dried amorphous SiO2, with strained, exposed Si and 1.4 free OH per nm², reaction [C6H5N]H* + MoCl5 → [C6H5N]MoCl4* + HCl at a full inhibitor layer of aniline (bound by aniline → C6H6N* + H*; 1.4 per nm²), 1.45 nm² cell, gas at 10 Pa / transition-state theory on r2SCAN+rVV10 (remark: not checked against measurements; one patch of a glass that a learned potential made; the slab has a lower form; with estimated vibrations) / Arrhenius activation energy of the reaction from the adsorbed state (400 °C) 1.70 eV / log10 of the prefactor of the reaction from the adsorbed state in s⁻¹ (400 °C) 13.6 / log10 of the rate constant of the reaction from the adsorbed state in s⁻¹ (400 °C) 0.9 / log10 of the reverse rate constant in s⁻¹ (400 °C) 5.1 / Arrhenius activation energy of desorption of the gaseous product (400 °C) 0.42 eV / log10 of the prefactor of desorption of the gaseous product in s⁻¹ (400 °C) 15.1